First-principles data

formula; space group; case; theory; quadrupole coupling eQVzz/h of ¹⁴N [MHz]; net spin on the atom (in its Voronoi cell) [electrons]
wurtzite AlN; P63mc; Ge on Al's site next to a vacancy of N, charge -3, spin 1/2, about Cs symmetry, nucleus: N with 4 Al at 1.88 to 1.92 Å, 3.76 Å from the atom with the most spin, mean of 2 alike; r2SCAN on HSE06 geometries; 0.12; 0.037
hexagonal GaN; -; complex of lithium replacing gallium and iron replacing gallium, charge -2, spin 5/2, about Cs symmetry, nucleus: N with 1 Fe at 1.88 Å, 2 Ga at 1.88 Å and 1 Li at 2.08 Å, 1.88 Å from the atom with the most spin; r2SCAN on HSE06 geometries; -1.37; 0.283